At the PET-OMAD-S (machine-learned potential) level, Ga5N2P3 (Imm2) shows a θD from elastic constants of 452.5 K.
When TiO2 (rutile, P42/mnm) is measured, the Debye temperature is 778.1 K (298 K, from elastic constants, Hill average of single-crystal elastic constants, resonance). According to r2SCAN meta-GGA, TiO2(B) (C2/m) has a θD from elastic constants of 627.6 K.